According to RPBE, a single Zr adatom at a B step (with a triangular microfacet) of Ir(111) has an energy at the step's foot relative to the terrace of -0.770 eV.
At the r2SCAN+rVV10 level, a single adatom of Zr at a step of type A (square microfacet) on Cu(111) (remark: the adatom is metastable, as it's lower once it enters or rearranges the surface) shows an energy at the step's foot relative to the terrace of -1.069 eV.
According to r2SCAN+rVV10, a single Sn adatom at a B step (with a triangular microfacet) of Pd(111) (remark: the slab's magnetism may be an artefact) has an energy at the step's foot relative to the terrace of -0.877 eV.
At the r2SCAN+rVV10 level, a single Bi adatom at a close-packed step of Ag(100) shows an energy at the step's foot relative to the terrace of -0.235 eV.
According to r2SCAN+rVV10, a single Al adatom at a close-packed step of Ta(110) (remark: the program warned about an electronic state; the slab's magnetism may be an artefact) has an energy at the step's foot relative to the terrace of -0.908 eV.
At the RPBE level, a single Nb adatom at an A step (with a square microfacet) of Pt(111) (remark: the adatom is metastable, as it's lower once it enters or rearranges the surface) shows an energy at the step's foot relative to the terrace of -1.377 eV.